With DFT (r2SCAN), we obtain for dhcp aluminium a bulk modulus B of 92 GPa. In the lab, Al (Fm-3m) shows a bulk modulus of 75.2 GPa.
With DFT (r2SCAN), we obtain for Fe2VGa intermetallic (space group P4/mmm, #123) an interband contribution to ε_2 at 3 eV of 21 and an interband contribution to ε_2 at 5 eV of 9.3.
Calculations on PbAl2(SeO3)4 (space group P1, #1) with r2SCAN shifted to the HSE06 gap yield a lowest photon energy with direct absorption coefficient α_dir ≥ 1 μm⁻¹ of 5.35 eV, a computed energy difference ΔE (absorption onset minus band gap) of 0.08 eV, a lowest photon energy with direct absorption coefficient α_dir ≥ 10 μm⁻¹ of 5.61 eV, a direct absorption coefficient at 589 nm of 0.00 per μm and a maximum theoretical PV efficiency for a 0.5-micrometer-thick absorber (direct absorption only) of 0.0 %.
Calculations on C10H8O8Zn (space group C2/c) with r2SCAN+rVV10 yield a 3d-projected electron count per Zn site in the occupied bands of 9.9, a mean energy of the filled zinc 3d states measured from the valence band edge of -5.46 eV, a 1s-projected electron count per H site in the occupied bands of 0.5, a mean energy of the filled hydrogen 1s states measured from the valence band edge of -7.55 eV, a 2p-projected electron count per C site in the occupied bands of 2.4 and a mean energy of the filled carbon 2p states measured from the valence band edge of -5.53 eV.
With r2SCAN+rVV10, we obtain for C16H28Mg3N2O24 (space group P-1) a bulk-to-shear modulus ratio of 2.05, a longitudinal wave velocity of 5.57 km s⁻¹, a speed of sound (transverse waves) of 3.03 km s⁻¹, an average sound velocity of 3.38 km s⁻¹, a Θ_D of 489 K and a lower limit of lattice thermal conductivity of 1.5 W/m·K.
With DFT (r2SCAN), we obtain for La2Ni3AgGa4 (space group P-4m2) a plasma energy of 4.12 eV, a √⟨v_F²⟩ of 4.00 ×10⁵ m/s, a ρλ of 12.2 ×10⁻¹⁶ Ω m², a minimum unscreened plasma frequency of 3.05 eV, a highest plasma frequency ω_p in any direction of 4.56 eV and a resistivity–mean free path product along the best axis of 9.70 ×10⁻¹⁶ Ω m².
With DFT (r2SCAN), we obtain for the titanium nickel antimonide Ti4NiSb2 (space group I4/mcm, #140) a 3d-projected electron count per Ti site in the occupied bands of 3.0, an occupied Ti 3d band centre relative to E_F of -1.78 eV, a 3d-projected electron count per Ni site in the occupied bands of 8.7, an occupied Ni 3d band centre relative to E_F of -2.85 eV, a 5s-projected electron count per Sb site in the occupied bands of 1.6 and an occupied Sb 5s band centre relative to E_F of -10.03 eV.
Calculations on RhPtBi2 intermetallic (space group Pm, #6) with DFT (r2SCAN) yield a bare Drude plasma energy of 5.45 eV, a lowest principal unscreened plasma frequency of 4.76 eV, a lowest plasmon energy of 14.52 eV, a LSPR quality factor −ε′/ε″ (λ = 633 nm) of 0.30, a solar-weighted absorptance of an optically thick sample of 33 % and a visible light transmittance of a 10 nm film of 17 %.
Calculations on Na3LiTl4Br8 (space group R-3m) with r2SCAN+rVV10 yield a density of states effective mass for electrons of 0.83 m_0, a conduction-band effective DOS at 300 K of 1.9e+19 cm⁻³, an energy distance from the lowest conduction band to the next of 0.00 eV, a m_h of 0.71 m_0, a m_h* (DOS) of 0.91 m_0 and a N_v at 300 K of 2.2e+19 cm⁻³.
Calculations on the zirconium niobium germanide ZrNbGe (space group Pnma, #62) with DFT (r2SCAN) yield an orbital-resolved DOS at E_F for Zr 4d (eV⁻¹ per Zr atom) of 0.61, an orbital-resolved DOS at E_F for Nb 4d (eV⁻¹ per Nb atom) of 0.70, an orbital-resolved DOS at E_F for Ge 4s (eV⁻¹ per Ge atom) of 0.009 and an orbital-resolved DOS at E_F for Ge 4p (eV⁻¹ per Ge atom) of 0.13.
With DFT (r2SCAN), we obtain for YPtAsO (space group P4/nmm) an electric field gradient V_zz at O of -0.14 ×10²¹ V/m², an O-site field-gradient asymmetry parameter of 0.00, an O NQCC (absolute value) of 0.084 MHz and a highest-frequency O NQR line of 0.025 MHz.
Calculations on Sr2CaInO (space group P4/mmm) with r2SCAN+rVV10 yield an electric field gradient V_zz at Sr of -3.06 ×10²¹ V/m², a Sr-site field-gradient asymmetry parameter of 0.02, a Sr NQCC (absolute value) of 22.5 MHz, a highest-frequency Sr NQR line of 3.76 MHz, an electric field gradient V_zz at Ca of -6.66 ×10²¹ V/m² and a Ca-site field-gradient asymmetry parameter of 0.00.
Calculations on the magnesium cadmium palladium oxide MgCdPdO4 (space group Imma, #74) with DFT (r2SCAN) yield a hole mass along the b-axis of 0.81 m_0, a hole effective mass along the c axis of 9.1 m_0 and a hole eff. mass (a direction) of 35 m_0.
Calculations on Ti3Ni4Al intermetallic (space group P4/mmm, #123) with DFT (r2SCAN) yield a net magnetic moment μ of 0.00 μB/atom.
With DFT (r2SCAN), we obtain for BaYPd4In2 intermetallic (space group P-6m2, #187) a single-crystal elastic constant C11 of 131 GPa, a single-crystal elastic constant C12 of 69.7 GPa, a single-crystal elastic constant C13 of 40.9 GPa, a single-crystal elastic constant C33 of 87.3 GPa and a single-crystal elastic constant C44 of 19.7 GPa.
Calculations on Sc2Pd9Au intermetallic (space group P4/mmm, #123) with DFT (r2SCAN) yield a 3d-projected electron count per Sc site in the occupied bands of 1.7, an occupied Sc 3d band centre relative to E_F of -2.63 eV, a 4d-projected electron count per Pd site in the occupied bands of 9.3, an occupied Pd 4d band centre relative to E_F of -2.59 eV, a 5d-projected electron count per Au site in the occupied bands of 9.7 and an occupied Au 5d band centre relative to E_F of -4.05 eV.